First-principles data

With LAK, we obtain for the samarium oxide SmO (Fm3̄m) a density of states within about 0.2 eV of the Fermi level of 0.945 states/eV per atom, a mean Fermi velocity of 1.362 10⁵ m/s, a spin polarisation near the Fermi level of 86.59 % and a largest spin moment on one atom of 5.433 μB.
Calculations on cubic ZrN (biaxially strained by +1.5% in the (110) plane) with DFT-PBEsol yield a density of states within about 0.2 eV of the Fermi level of 0.333 states/eV per atom, a mean Fermi velocity of 10.02 10⁵ m/s, an energy relative to the unstrained cell of 8.526 meV/atom and a mean in-plane stress, positive in tension of 7.418 GPa.
Calculations on face-centered cubic Pd with DFT-PBEsol yield a density of states within about 0.2 eV of the Fermi level of 2.138 states/eV per atom and a mean Fermi velocity of 2.963 10⁵ m/s.
With DFT-PBE, we obtain for the rubidium niobium fluoride RbNbF₃ (Pm3̄m) (at 12 GPa) a density of states within about 0.2 eV of the Fermi level of 1.016 states/eV per atom.
Calculations on the zirconium titanium nitride ZrTi₃N₄ (R3̄m) with DFT-PBE yield a density of states within about 0.2 eV of the Fermi level of 0.409 states/eV per atom.
With DFT (LDA), we obtain for cubic SrMoO₃ (at 2 GPa) a density of states within about 0.2 eV of the Fermi level of 0.331 states/eV per atom.
With DFT-PBE, we obtain for intermetallic V₂Co₃Cu₃ (C2/m) (-4.5% strain along the [001] axis, no transverse cell relaxation) a density of states within about 0.2 eV of the Fermi level of 0.634 states/eV per atom, an energy relative to the unstrained cell of 20.46 meV/atom and a uniaxial stress, positive in tension of -13.30 GPa.
Calculations on In₄P₂NSb (R3m) ((0001) in-plane biaxial strain of +1%, no out-of-plane cell relaxation) with DFT-r2SCAN yield a density of states within about 0.2 eV of the Fermi level of 0.105 states/eV per atom, an energy relative to the unstrained cell of 1.974 meV/atom and a mean in-plane stress, positive in tension of 1.393 GPa.
With rev-vdW-DF2, we obtain for Ru3Pt2Ni3 (P4mm) a density of states within about 0.2 eV of the Fermi level of 1.336 states/eV per atom.
With RPBE, we obtain for an atomically thin sheet of TiSeTe (fixed MoSeTe cell) a density of states within about 0.2 eV of the Fermi level of 0.718 states/eV per atom.
Calculations on hcp Ag (P63/mmc) with DFT (LDA) yield a density of states within about 0.2 eV of the Fermi level of 0.285 states/eV per atom, a mean Fermi velocity of 13.40 10⁵ m/s, a Drude plasma energy (mean over directions) of 8.890 eV, a Drude plasma energy (in the basal plane) of 8.914 eV, a Drude plasma energy (along c) of 8.842 eV and a resistivity times mean free path, ρλ (mean over directions) of 8.618 10⁻¹⁶ Ω m². Measurements on Ag (Fm-3m) find a plasma energy of 9 eV and a plasma energy of 9.2 eV (optical constants).
Calculations on the strontium iron molybdenum oxide Sr₂FeMoO₆ (Fm3̄m) (at 2 GPa) with DFT-PBEsol (remark: doubtful) yield a density of states within about 0.2 eV of the Fermi level of 0.162 states/eV per atom, a spin polarisation near the Fermi level of -94.45 % and a largest spin moment on one atom of 3.515 μB.